Calculated properties

Q: What does r²SCAN-D4/SMD//B3LYP-D4 give for the aqueous cleavage of the Hf-N bond of Hf(NH2)3-NHHf(NH2)3 (a cluster model of a nitrogen-rich nitride of Hf) by HF2⁻ (pathway with the entering group first bound to the metal, at 1 M etchant with 3 more explicit waters) (remark: this method missed its lab check; the change with temperature is unreliable; the metal has fewer neighbors than in many solids, so may react far more easily than its film; the metal may hold too few waters; ωB97M-V's barriers on metals are below measured ones; forms with a further bridge, which can be much lower, were left out)?
A: The log10 of the Eyring rate per bond in s⁻¹ (80 °C, 1 mol/L of etchant) is 6.0.

Q: What does ωB97M-V/C-PCM//B3LYP-D4 give for the aqueous cleavage of the Si-H bond of SiH(GeH3)F-H (a cluster model of SiGe) by F⁻ (3 further explicit waters, etchant at 1 mol/L, associative path) (remark: this method missed its lab check; the change with temperature is unreliable)?
A: The log10 of the Eyring rate per bond in s⁻¹ (80 °C, 1 mol/L of etchant) is -2.3.

Task: estimate the ωB97M-V/C-PCM//B3LYP-D4 result for the splitting of the Si–Si bond of the SiGe model cluster SiH2(OH)-Si(SiH3)2GeH3 in water with HF2⁻ as the etching species (3 additional explicit water molecules, 1 M etchant, associative mechanism) (remark: this method missed its lab check; the change with temperature is unreliable; rough, as its top isn't a saddle).
Answer: log10 of the Eyring rate per bond in s⁻¹ (80 °C, 1 mol/L of etchant) -2.1

Q: What does ωB97M-V/C-PCM//B3LYP-D4 give for the aqueous cleavage of the Ga-N bond of Ga(OH)2(H2O)-NHGa(OH)2(H2O) (a cluster model of GaN) by H2O2 (keeping its O-O bond) (pathway with the entering group first bound to the metal, at 1 M etchant with 3 more explicit waters) (remark: this method missed its lab check; the change with temperature is unreliable; the metal has fewer neighbors than in many solids, so may react far more easily than its film; the metal may hold too few waters; ωB97M-V's barriers on metals are below measured ones; forms with a further bridge, which can be much lower, were left out)?
A: The log10 of the Eyring rate per bond in s⁻¹ (80 °C, 1 mol/L of etchant) is 2.9.